Q: What does MS0 give for BaTeP2O8 (C2/m, No. 12)?
A: The cell volume per atom is 15.1 Å^3/atom.

Q: What does DFT-r2SCAN give for Cu4Al2InBS8 (C2)?
A: The cell volume per atom is 17.9 Å^3/atom.